Computed values

Within the study of a defect in DD-RSH-CAM (with r²SCAN's lattice and size correction), N at the O position in rankinite (Ca3Si2O7) is found to have a donor level below the CBM (DD-RSH-CAM) of 6.16 eV, an E_A − E_VBM of the defect (DD-RSH-CAM) of 3.75 eV and a distance of the deepest charge transition level from the closer band edge, calculated with DD-RSH-CAM of 3.75 eV. Within the study of a defect in DD-RSH-CAM (with r²SCAN's lattice and size correction), interstitial Si in alpha-ZnP2 (space group P43212) is found to have a donor level below the CBM (DD-RSH-CAM) of 1.14 eV, an E_A − E_VBM of the defect (DD-RSH-CAM) of 1.95 eV and a distance of the deepest charge transition level from the closer band edge, calculated with DD-RSH-CAM of 1.04 eV. Interstitial Ge in GeAs2Te4 (space group R-3m) was studied in the study of a defect in DD-RSH-CAM (in r²SCAN+rVV10's lattice), where its donor level below the CBM (DD-RSH-CAM) equals 0.03 eV and its distance of the deepest charge transition level from the closer band edge, calculated with DD-RSH-CAM equals 0.04 eV. Within the study of a defect in DD-RSH-CAM (with r²SCAN's lattice and size correction), the As self-interstitial in CdGa4As4Se (space group R3m) is found to have a donor level below the CBM (DD-RSH-CAM) of 0.35 eV, an E_A − E_VBM of the defect (DD-RSH-CAM) of 1.25 eV and a distance of the deepest charge transition level from the closer band edge, calculated with DD-RSH-CAM of 0.35 eV. Interstitial Cl in ZnGa2SiAs4 (space group I-42m) was studied in the study of a defect in DD-RSH-CAM (with r²SCAN's lattice and size correction), where its donor level below the CBM (DD-RSH-CAM) equals 0.67 eV, its E_A − E_VBM of the defect (DD-RSH-CAM) equals 1.16 eV and its distance of the deepest charge transition level from the closer band edge, calculated with DD-RSH-CAM equals 0.67 eV. Be on Ge's site in Be2GeSiN4 (space group I-4) was studied in the study of a defect in DD-RSH-CAM (with r²SCAN's lattice and size correction), where its donor level below the CBM (DD-RSH-CAM) equals 4.24 eV, its E_A − E_VBM of the defect (DD-RSH-CAM) equals 1.51 eV and its distance of the deepest charge transition level from the closer band edge, calculated with DD-RSH-CAM equals 2.33 eV. Within the study of a defect in DD-RSH-CAM (with r²SCAN+rVV10's lattice and size correction), Cl on the O site in Te6O11Cl2 (space group Cmcm) is found to have a donor level below the CBM (DD-RSH-CAM) of 2.28 eV, an E_A − E_VBM of the defect (DD-RSH-CAM) of 2.78 eV and a distance of the deepest charge transition level from the closer band edge, calculated with DD-RSH-CAM of 2.28 eV. The In vacancy in InP was studied in the study of a defect in DD-RSH-CAM (with r²SCAN+rVV10's lattice and size correction), where its donor level below the CBM (DD-RSH-CAM) equals 0.23 eV, its E_A − E_VBM of the defect (DD-RSH-CAM) equals 1.23 eV and its distance of the deepest charge transition level from the closer band edge, calculated with DD-RSH-CAM equals 0.23 eV. Within the study of a defect in DD-RSH-CAM (with r²SCAN's lattice and size correction), interstitial F in ZnO is found to have a donor level below the CBM (DD-RSH-CAM) of 3.24 eV, an E_A − E_VBM of the defect (DD-RSH-CAM) of 2.11 eV and a distance of the deepest charge transition level from the closer band edge, calculated with DD-RSH-CAM of 1.81 eV. Within the study of a defect in DD-RSH-CAM (with r²SCAN's lattice and size correction), Sn on the Ge site in SnGe2O6 (space group C2/c) is found to have a donor level below the CBM (DD-RSH-CAM) of 4.81 eV and a distance of the deepest charge transition level from the closer band edge, calculated with DD-RSH-CAM of 1.84 eV. Ta at the Y position in Y3BiO6 (space group R-3) was studied in the study of a defect in DD-RSH-CAM (on r²SCAN's structures), where its donor level below the CBM (DD-RSH-CAM) equals 1.74 eV, its E_A − E_VBM of the defect (DD-RSH-CAM) equals 2.93 eV and its distance of the deepest charge transition level from the closer band edge, calculated with DD-RSH-CAM equals 1.74 eV. The Cd vacancy in Hg2CdS3 (space group Cc) was studied in the study of a defect in DD-RSH-CAM (in r²SCAN+rVV10's lattice), where its donor level below the CBM (DD-RSH-CAM) equals 0.36 eV.